{"formula": "NaBrF2", "sg": "P63/mmc", "xc": "r2SCAN", "electron effective mass [electron masses]": 0.84}
{"formula": "HgZnSe2", "sg": "Pmn21", "xc": "r2SCAN", "electron effective mass [electron masses]": 0.04}
{"formula": "ordered Be2Zn0.5Cd0.5Se3", "sg": "P1, no. 1", "xc": "r2SCAN", "electron effective mass [electron masses]": 0.39}
{"formula": "Li4NBr", "sg": "R-3m", "xc": "r2SCAN", "electron effective mass [electron masses]": 0.40}
{"formula": "F5K2Sc", "sg": "P4/mmm, no. 123", "xc": "HSE06", "electron effective mass [electron masses]": 0.63}
{"formula": "Ba2BiNSr", "sg": "P4/mmm, no. 123", "xc": "HSE06", "remark": "doubtful: the gap is so narrow that the bands may be inverted", "electron effective mass [electron masses]": 0.12}
{"formula": "Al2As4BeSi", "sg": "I-42m, no. 121", "xc": "mBJ", "remark": "doubtful", "electron effective mass [electron masses]": 0.37}
{"formula": "ordered Mg0.25Zn0.75S0.25Te0.25Se0.5", "sg": "Pmm2, no. 25", "xc": "GLLB-SC", "electron effective mass [electron masses]": 0.16}
{"formula": "OPt2S5Si2", "sg": "Cm, no. 8", "xc": "PBEsol", "electron effective mass [electron masses]": 0.49}
{"formula": "O5RbSr2Ta", "sg": "Immm, no. 71", "xc": "optB88-vdW", "remark": "doubtful", "electron effective mass [electron masses]": 1.15}
{"formula": "Be2BiLi2P", "sg": "P4mm, no. 99", "xc": "PBEsol", "remark": "doubtful: the gap is so narrow that the bands may be inverted", "electron effective mass [electron masses]": 0.30}
{"formula": "C2F4Lu3Sc", "sg": "Cm, no. 8", "xc": "HSE06+D3(BJ)", "remark": "doubtful", "electron effective mass [electron masses]": 0.54}
{"formula": "HfZr3I8", "sg": "R3m", "xc": "r2SCAN+D3(BJ)", "electron effective mass [electron masses]": 0.53}
{"formula": "Al5P3As2", "sg": "I-4m2", "xc": "PBEsol+D3(BJ)", "remark": "doubtful", "electron effective mass [electron masses]": 0.37}
{"formula": "Cd2HgTe6Zn3", "sg": "P3m1, no. 156", "xc": "HSE06", "electron effective mass [electron masses]": 0.09}
{"formula": "InPO4 (indium(III) phosphate)", "sg": "I41/amd, no. 141", "xc": "vdW-DF", "electron effective mass [electron masses]": 0.36}
{"formula": "LuAlSi2O7", "sg": "C2", "xc": "r2SCAN", "electron effective mass [electron masses]": 0.47}
{"formula": "CsNaPRb", "sg": "P63mc, no. 186", "xc": "rSCAN", "electron effective mass [electron masses]": 0.18}
{"formula": "Ba2NbO6Sb", "sg": "C2/m, no. 12", "xc": "r2SCAN", "remark": "doubtful", "electron effective mass [electron masses]": 0.51}
{"formula": "As2Ga3LiTe2", "sg": "P-4m2, no. 115", "xc": "r2SCAN", "remark": "doubtful", "electron effective mass [electron masses]": 0.11}
{"formula": "AgAuF6", "sg": "P312, no. 149", "xc": "HSE06", "electron effective mass [electron masses]": 1.34}
{"formula": "LaLuO8Ta2", "sg": "C2, no. 5", "xc": "r2SCAN", "remark": "doubtful", "electron effective mass [electron masses]": 1.56}
{"formula": "ordered NaInSe0.5Te1.5", "sg": "C2, no. 5", "xc": "LDA", "electron effective mass [electron masses]": 0.17}
{"formula": "N2OSr3Zn", "sg": "P4/mmm, no. 123", "xc": "vdW-DF2", "electron effective mass [electron masses]": 0.29}
{"formula": "CuK3O2", "sg": "Ibam, no. 72", "xc": "r2SCAN+D3(BJ)", "electron effective mass [electron masses]": 0.80}
{"formula": "Ba3La2O9Y2", "sg": "R3, no. 146", "xc": "r2SCAN+D3(BJ)", "electron effective mass [electron masses]": 0.57}
{"formula": "CsIrTe2", "sg": "P63/mmc", "xc": "LDA", "electron effective mass [electron masses]": 0.22}
{"formula": "RbBiSeTe", "sg": "R3m", "xc": "r2SCAN", "electron effective mass [electron masses]": 0.18}
{"formula": "AgLiPbS2Se2Sn", "sg": "P1, no. 1", "xc": "r2SCAN", "remark": "doubtful", "electron effective mass [electron masses]": 0.58}
{"formula": "C3Ca2", "sg": "Pnnm, no. 58", "xc": "PBEsol", "electron effective mass [electron masses]": 0.70}
{"formula": "Ba2Sr2P2O", "sg": "I4/mmm", "xc": "AM05", "electron effective mass [electron masses]": 0.21}
{"formula": "ordered In0.5Al0.5P0.75Sb0.25", "sg": "Cm, no. 8", "xc": "PBEsol", "electron effective mass [electron masses]": 0.12}